Computed values

clean Cu(111) surface, reaction [C3H2N2]H* + HfCl4 → [C3H2N2]HfCl3* + HCl at a full inhibitor layer of imidazole (bound by imidazole → C3H3N2* + ½ H2; 6.1 per nm²), 10 Pa gas pressure, 1.48 nm² cell; transition-state theory on rev-vdW-DF2//r2SCAN+rVV10 (remark: not checked against measurements; with estimated vibrations); Arrhenius activation energy E_a with the adsorbed state as initial state, T = 250 °C: 2.22 eV; log10 of the surface reaction rate constant relative to the adsorbed state, k in s⁻¹, T = 250 °C: -8.7; lg of the reactive collision probability at the surface at 250 °C: -22.4
bare (100) face of TiN, reaction Mo(CO)6 → Mo(CO)5* + CO* at a full inhibitor layer of 3-hexyne (bound by hexyne → C6H9* + ½ H2; 2.8 per nm²), 10 Pa gas pressure, 1.78 nm² cell; transition-state theory on optB88-vdW//r2SCAN+rVV10 (remark: not checked against measurements; from a constrained structure, not a true saddle; its electronic state is in doubt; with estimated vibrations); Arrhenius activation energy E_a with the adsorbed state as initial state, T = 250 °C: 1.22 eV; log10 of the surface reaction rate constant relative to the adsorbed state, k in s⁻¹, T = 250 °C: -1.1; log10 of the backward rate constant (s⁻¹) at 250 °C: 8.0; log10 of the forward rate per site in s⁻¹ at 250 °C, ignoring the reverse reaction: -8.4
amorphous HfO2 with 6.7 OH per nm², reaction O-H* + Hf(NMe2)4 → O-Hf(NMe2)3* + HNMe2 (Hf(NMe2)4 = tetrakis(dimethylamido)hafnium) at a full inhibitor layer of FC6H4NH2 (bound by FC6H4NH2 + OH* → C6H5NF* + H2O; 3.3 per nm²), less one molecule per cell,, 1.19 nm² cell, gas at 10 Pa; transition-state theory on optB88-vdW//r2SCAN+rVV10 (remark: not checked against measurements; one patch of a glass that a learned potential made; with estimated vibrations); Arrhenius activation energy E_a with the adsorbed state as initial state, T = 250 °C: 0.64 eV; log10 of the surface reaction rate constant relative to the adsorbed state, k in s⁻¹, T = 250 °C: 3.0; log10 of the backward rate constant (s⁻¹) at 250 °C: 6.8; lg of the reactive collision probability at the surface at 250 °C: -3.6
bare W(110), reaction Si(OH)(OtBu)3 → Si(OH)(OtBu)2* + OtBu* (Si(OH)(OtBu)3 = tris(tert-butoxy)(hydroxy)silane) at a full inhibitor layer of butanethiol (bound by BuSH → C4H9S* + ½ H2; 6.1 per nm²), less one molecule per cell,, 1.48 nm² cell, gas at 10 Pa; transition-state theory on rev-vdW-DF2//r2SCAN+rVV10 (remark: not checked against measurements; a surface atom is drawn up, over an unknown barrier; from a constrained structure, not a true saddle; the reference layer relaxed to a lower form; with estimated vibrations); Arrhenius activation energy E_a with the adsorbed state as initial state, T = 250 °C: 7.26 eV; log10 of the surface reaction rate constant relative to the adsorbed state, k in s⁻¹, T = 250 °C: -58.4; lg of the reactive collision probability at the surface at 250 °C: -72.9
disordered RuO2 adlayer on Ru(0001) with surface OH coverage of 3.8 per nm² (model of native RuOx on Ru), reaction O-H* + HfCl4 → O-HfCl3* + HCl at a full inhibitor layer of butanethiol (bound by BuSH + OH* → C4H9S* + H2O; 3.8 per nm²), less one molecule per cell,, 10 Pa gas pressure, 1.57 nm² cell; transition-state theory on r2SCAN+rVV10 (remark: not checked against measurements; its electronic state is in doubt; one patch of a glass that a learned potential made; the reference layer relaxed to a lower form; with estimated vibrations); Arrhenius activation energy E_a with the adsorbed state as initial state, T = 250 °C: 1.06 eV; log10 of the frequency factor for reaction of the adsorbed molecule in s⁻¹ at 250 °C: 13.1; log10 of the surface reaction rate constant relative to the adsorbed state, k in s⁻¹, T = 250 °C: 2.9; log10 of the backward rate constant (s⁻¹) at 250 °C: 10.6; lg of the reactive collision probability at the surface at 250 °C: -0.2
bare TiC(100), reaction [C4H9S]* + Hf(NMe2)4 → NMe2* + [C4H9S]Hf(NMe2)3 (Hf(NMe2)4 = tetrakis(dimethylamido)hafnium) at a full inhibitor layer of butanethiol (bound by BuSH → C4H9S* + H*; 2.5 per nm²), 1.21 nm² cell, gas at 10 Pa; transition-state theory on optB88-vdW//r2SCAN+rVV10 (remark: not checked against measurements; from a constrained structure, not a true saddle; the true top may be higher; with estimated vibrations); Arrhenius activation energy E_a with the adsorbed state as initial state, T = 250 °C: 1.20 eV; log10 of the surface reaction rate constant relative to the adsorbed state, k in s⁻¹, T = 250 °C: -1.8; lg of the reactive collision probability at the surface at 250 °C: -10.5
amorphous Si3N4 with 4.3 NH2 and 4.3 NH per nm², reaction [C6H12BO2]* + Ru(tmm)(CO)3 → [C6H12BO2]Ru(tmm)(CO)2* + CO (Ru(tmm)(CO)3 = tricarbonyl(trimethylenemethane)ruthenium) at a full inhibitor layer of pinacolborane (bound by HBpin + H* → BC6H12O2* + H2; 1.7 per nm²), 1.16 nm² cell, gas at 10 Pa; transition-state theory on r2SCAN+rVV10 (remark: not checked against measurements; its edge-sharing tetrahedra may be unusually reactive; one patch of a glass that a learned potential made; the slab has a lower form; with estimated vibrations); Arrhenius activation energy E_a with the adsorbed state as initial state, T = 250 °C: 2.15 eV; log10 of the frequency factor for reaction of the adsorbed molecule in s⁻¹ at 250 °C: 13.5; log10 of the surface reaction rate constant relative to the adsorbed state, k in s⁻¹, T = 250 °C: -7.3; log10 of the backward rate constant (s⁻¹) at 250 °C: 8.7; lg of the reactive collision probability at the surface at 250 °C: -20.5
a-SiO2 with an OH site density of 4.1 sites/nm², reaction C10H23Si* + H2O → C10H24OSi + H* at a full inhibitor layer of (dimethylamino)dimethyl(octyl)silane (bound by SiMe2(nOct)(NMe2) + H* → SiC10H23* + C2H7N; 2.8 per nm²), 10 Pa gas pressure, 1.45 nm² cell; transition-state theory on r2SCAN+rVV10 (remark: this method missed its lab check on layers' densities and losses; one patch of a glass that a learned potential made; the reference surface relaxed to a lower form; the slab has a lower form); Arrhenius activation energy E_a with the adsorbed state as initial state, T = 250 °C: 1.11 eV; log10 of the frequency factor for reaction of the adsorbed molecule in s⁻¹ at 250 °C: 9.9; log10 of the surface reaction rate constant relative to the adsorbed state, k in s⁻¹, T = 250 °C: -0.7; log10 of the backward rate constant (s⁻¹) at 250 °C: 1.9; Arrhenius activation energy for product desorption into the gas phase at 250 °C: 1.16 eV; log₁₀ of the Arrhenius prefactor for desorption of the gaseous reaction product, in s⁻¹, at 250 °C: 19.5
H-covered Si0.5Ge0.5(100)-(2×1) in which both atoms of every dimer carry one H each, reaction Ge-H* + MoCl5 → Ge-MoCl4* + HCl, 10 Pa gas pressure, 1.22 nm² cell; transition-state theory on r2SCAN+rVV10 (remark: this method missed its lab check on sticking probabilities; one random arrangement of the alloy); Arrhenius activation energy E_a with the adsorbed state as initial state, T = 250 °C: 0.52 eV; log10 of the frequency factor for reaction of the adsorbed molecule in s⁻¹ at 250 °C: 12.4; log10 of the surface reaction rate constant relative to the adsorbed state, k in s⁻¹, T = 250 °C: 7.4; log10 of the backward rate constant (s⁻¹) at 250 °C: 8.5; lg of the reactive collision probability at the surface at 250 °C: -2.1
clean Ru(0001) surface, reaction [C4H7O]* + HfCp2Me2 → Me* + [C4H7O]Hf(C5H5)2Me* (HfCp2Me2 = bis(cyclopentadienyl)dimethylhafnium) at a full inhibitor layer of butanal (bound by butanal → C4H7O* + ½ H2; 3.8 per nm²), 10 Pa gas pressure, 1.57 nm² cell; transition-state theory on optB88-vdW//r2SCAN+rVV10 (remark: not checked against measurements; with estimated vibrations); Arrhenius activation energy E_a with the adsorbed state as initial state, T = 250 °C: 0.70 eV; log10 of the surface reaction rate constant relative to the adsorbed state, k in s⁻¹, T = 250 °C: 3.8; log10 of the backward rate constant (s⁻¹) at 250 °C: 1.7; log10 of the forward rate per site in s⁻¹ at 250 °C, ignoring the reverse reaction: -2.6
bare TiSi2(001) in the C54 phase, reaction MoCl5 → MoCl4* + Cl* at a full inhibitor layer of ethanol (bound by EtOH → C2H5O* + H*; 5.1 per nm²), 10 Pa gas pressure, 1.57 nm² cell; transition-state theory on rev-vdW-DF2//r2SCAN+rVV10 (remark: not checked against measurements; from a constrained structure, not a true saddle; the adsorbed precursor is ionized, so this holds only at about one per cell; the inhibitors move aside, over an unknown barrier; the slab has a lower form; the top may be a constrained point on the way into the layer; with estimated vibrations); Arrhenius activation energy E_a with the adsorbed state as initial state, T = 400 °C: 0.61 eV; log10 of the surface reaction rate constant relative to the adsorbed state, k in s⁻¹, T = 400 °C: 7.6; log10 of the forward rate per site in s⁻¹ at 400 °C, ignoring the reverse reaction: 3.1
OH-terminated wz-CoO(0001), 5.7 bridge-bonded OH per nm², a model for cobalt's native oxide, reaction O-H* + HfCl4 → O-HfCl3* + HCl at a full inhibitor layer of (dimethylamino)trimethylsilane (bound by SiMe3(NMe2) + H* → SiC3H9* + C2H7N; 2.8 per nm²), less one molecule per cell,, 10 Pa gas pressure, 1.40 nm² cell; transition-state theory on optB88-vdW//r2SCAN+rVV10 (remark: not checked against measurements; from a constrained structure, not a true saddle; the products lie above the transition state; this method nearly closes the oxide's gap; with estimated vibrations); Arrhenius activation energy E_a with the adsorbed state as initial state, T = 250 °C: 0.94 eV; log10 of the surface reaction rate constant relative to the adsorbed state, k in s⁻¹, T = 250 °C: 4.1; lg of the reactive collision probability at the surface at 250 °C: 0.0
AlN(0001), with NH2 on three in four of the top Al atoms and NH3 on the rest, carrying the product of Ru(chd)(CO)3 → Ru(chd)(CO)2* + CO, reaction Ru(chd)(CO)2* + H2 → Ru(chd)(CO)2(H2) (which leaves the surface), 10 Pa gas pressure, 1.00 nm² cell; transition-state theory on HSE06-D3(BJ)//r2SCAN+rVV10 (remark: not checked against measurements; a barrierless path may exist; the polar slab has an unscreened field; the surface rearranged as it relaxed); Arrhenius activation energy E_a with the adsorbed state as initial state, T = 250 °C: 0.43 eV; log10 of the surface reaction rate constant relative to the adsorbed state, k in s⁻¹, T = 250 °C: 11.3; log10 of the backward rate constant (s⁻¹) at 250 °C: 12.4; lg of the reactive collision probability at the surface at 250 °C: -2.7
bare cubic TaN(100), distorted, reaction MoO2Cl2 → MoO2Cl* + Cl* at a full inhibitor layer of bis(dimethylamino)dimethylsilane (bound by SiMe2(NMe2)2 → SiC4H12N* + C2H6N*; 1.3 per nm²), less one molecule per cell,, 10 Pa gas pressure, 1.54 nm² cell; transition-state theory on rev-vdW-DF2//r2SCAN+rVV10 (remark: not checked against measurements; its electronic state is in doubt; the ideal slab's distortion is peculiar to this cell; with estimated vibrations); Arrhenius activation energy E_a with the adsorbed state as initial state, T = 400 °C: 0.72 eV; log10 of the surface reaction rate constant relative to the adsorbed state, k in s⁻¹, T = 400 °C: 7.8; lg of the reactive collision probability at the surface at 400 °C: 0.0
monoclinic ZrO2(-111), hydroxylated (4.5 bridging OH per nm²), reaction [C2H5O]* + Ru(tmm)(CO)3 → [C2H5O]Ru(tmm)(CO)2* + CO (Ru(tmm)(CO)3 = tricarbonyl(trimethylenemethane)ruthenium) at a full inhibitor layer of ethanol (bound by EtOH + OH* → C2H5O* + H2O; 4.5 per nm²), 10 Pa gas pressure, 1.33 nm² cell; transition-state theory on ωB97M-V//r2SCAN+rVV10 (remark: not checked against measurements; an unconfirmed saddle; with estimated vibrations); Arrhenius activation energy E_a with the adsorbed state as initial state, T = 250 °C: 2.23 eV; log10 of the surface reaction rate constant relative to the adsorbed state, k in s⁻¹, T = 250 °C: -8.4; log10 of the backward rate constant (s⁻¹) at 250 °C: 7.7; lg of the reactive collision probability at the surface at 250 °C: -20.7
a-Al2O3 with an OH site density of 7.2 sites/nm², reaction [C6H5N]H* + InMe3 → [C6H5N]InMe2* + CH4 (InMe3 = trimethylindium) at a full inhibitor layer of aniline (bound by aniline + OH* → C6H6N* + H2O; 4.5 per nm²), less one molecule per cell,, 10 Pa gas pressure, 1.11 nm² cell; transition-state theory on optB88-vdW//r2SCAN+rVV10 (remark: not checked against measurements; one patch of a glass that a learned potential made; the slab has a lower form; with estimated vibrations); Arrhenius activation energy E_a with the adsorbed state as initial state, T = 250 °C: 1.49 eV; log10 of the surface reaction rate constant relative to the adsorbed state, k in s⁻¹, T = 250 °C: 0.4; log10 of the backward rate constant (s⁻¹) at 250 °C: -0.2; lg of the reactive collision probability at the surface at 250 °C: -8.8
4H-SiC(0001), with one H on each top Si atom, reaction Ru(PhEt)(Et-chd) → Ru(PhEt)* + Et-chd (Ru(PhEt)(Et-chd) = (1-ethyl-1,4-cyclohexadiene)(ethylbenzene)ruthenium), 0.98 nm² cell, gas at 10 Pa; transition-state theory on r2SCAN+rVV10 (remark: this method missed its lab check on sticking probabilities; a lower path may exist; a structure isn't fully relaxed; crowded by its periodic images; on the hexagonally stacked one of this polytype's two terraces; the saddle may be that of another motion); Arrhenius activation energy E_a with the adsorbed state as initial state, T = 250 °C: 1.77 eV; log10 of the frequency factor for reaction of the adsorbed molecule in s⁻¹ at 250 °C: 13.8; log10 of the surface reaction rate constant relative to the adsorbed state, k in s⁻¹, T = 250 °C: -3.2; log10 of the backward rate constant (s⁻¹) at 250 °C: 4.0; lg of the reactive collision probability at the surface at 250 °C: -15.0
clean Co(0001) surface, reaction CCTBA → C12H9Co2O6* + H* (by C-H scission; CCTBA = dicobalt hexacarbonyl tert-butylacetylene), 10 Pa gas pressure, 1.47 nm² cell; transition-state theory on optB88-vdW//r2SCAN+rVV10 (remark: r2SCAN+rVV10 missed its lab check on sticking probabilities; with estimated vibrations); Arrhenius activation energy E_a with the adsorbed state as initial state, T = 250 °C: 0.17 eV; log10 of the surface reaction rate constant relative to the adsorbed state, k in s⁻¹, T = 250 °C: 11.3; log10 of the backward rate constant (s⁻¹) at 250 °C: 5.5; lg of the reactive collision probability at the surface at 250 °C: 0.0
(NH2 + H)/Si(100)-(2×1) (1 NH2 and 1 H per dimer, all NH2 on the same side of the row), reaction Si-H* + RuO4 → Si-(RuO4·H)*, 10 Pa gas pressure, 1.18 nm² cell; transition-state theory on HSE06-D3(BJ)//r2SCAN+rVV10 (remark: r2SCAN+rVV10 missed its lab check on sticking probabilities; a lower path may exist; a lower, reacted state exists; an electron probably moves on adsorption; its electronic state is in doubt); Arrhenius activation energy E_a with the adsorbed state as initial state, T = 250 °C: 0.12 eV; log10 of the surface reaction rate constant relative to the adsorbed state, k in s⁻¹, T = 250 °C: 10.8
amorphous Ta2O5 with 4.7 OH per nm², carrying the product of O-H* + Ru(EtCp)(NC4H4) → O-Ru(EtCp)* + pyrrole, reaction Ru(EtCp)* + H2 → RuH* + EtCpH, 1.27 nm² cell, gas at 10 Pa; transition-state theory on r2SCAN+rVV10 (remark: not checked against measurements; a lower path may exist; one patch of a glass that a learned potential made; the slab has a lower form); Arrhenius activation energy E_a with the adsorbed state as initial state, T = 250 °C: 1.38 eV; log10 of the frequency factor for reaction of the adsorbed molecule in s⁻¹ at 250 °C: 12.6; log10 of the surface reaction rate constant relative to the adsorbed state, k in s⁻¹, T = 250 °C: -0.7; log10 of the backward rate constant (s⁻¹) at 250 °C: 4.1; log10 of the forward rate per site in s⁻¹ at 250 °C, ignoring the reverse reaction: -7.9
clean Mo(110) surface, reaction MoF6 → MoF4* + F* + F* at a full inhibitor layer of butylphosphonic acid (bound by BuPO3H2 → PC4H10O3* + ½ H2; 5.9 per nm²), 10 Pa gas pressure, 1.54 nm² cell; transition-state theory on optB88-vdW//r2SCAN+rVV10 (remark: not checked against measurements; a higher saddle may lie on the way; an inhibitor lifts off the surface, over an unknown barrier; each molecule is taken to wait as the bound ion; from a constrained structure, not a true saddle; includes a rearrangement of the surface; the adsorbed precursor is ionized, so this holds only at about one per cell; the inhibitors move aside, over an unknown barrier; the top may be a constrained point on the way into the layer; with estimated vibrations); Arrhenius activation energy E_a with the adsorbed state as initial state, T = 400 °C: 3.22 eV; log10 of the surface reaction rate constant relative to the adsorbed state, k in s⁻¹, T = 400 °C: -11.8; log10 of the forward rate per site in s⁻¹ at 400 °C, ignoring the reverse reaction: -13.1
amorphous MoO3 with 4.1 OH per nm² (a model of molybdenum's native oxide), carrying the product of O-H* + Ru(EtCp)(NC4H4) → O-Ru(EtCp)* + pyrrole, reaction Ru(EtCp)* + H2 → RuH(EtCp)* + H* (with that H on an atom that held the fragment), 1.46 nm² cell, gas at 10 Pa; transition-state theory on optB88-vdW//r2SCAN+rVV10 (remark: not checked against measurements; from a constrained structure, not a true saddle; one patch of a glass that a learned potential made; the precursor's own reaction is doubtful; with estimated vibrations); Arrhenius activation energy E_a with the adsorbed state as initial state, T = 250 °C: 0.88 eV; log10 of the surface reaction rate constant relative to the adsorbed state, k in s⁻¹, T = 250 °C: 2.5; log10 of the backward rate constant (s⁻¹) at 250 °C: 6.9; log10 of the forward rate per site in s⁻¹ at 250 °C, ignoring the reverse reaction: -4.5
hydroxylated h-La2O3(0001) with 10.0 OH nm⁻², reaction O-H* + HfCp(NMe2)3 → O-Hf(C5H5)(NMe2)2* + HNMe2 (HfCp(NMe2)3 = (cyclopentadienyl)tris(dimethylamido)hafnium), 10 Pa gas pressure, 1.20 nm² cell; transition-state theory on r2SCAN+rVV10 (remark: this method missed its lab check on sticking probabilities; includes a rearrangement of the surface; the slab has a lower form; the surface has many forms, and lower ones may exist); Arrhenius activation energy E_a with the adsorbed state as initial state, T = 250 °C: 0.23 eV; log10 of the frequency factor for reaction of the adsorbed molecule in s⁻¹ at 250 °C: 13.5; log10 of the surface reaction rate constant relative to the adsorbed state, k in s⁻¹, T = 250 °C: 11.3